DFT results

Crystal	Symmetry	System	Method	Electron affinity χ [eV]
Na₂GeTeO₆ (10-11) surface	No. 163	O-terminated, with Na beneath, from the bulk band edges	HSE06 hybrid DFT	3.16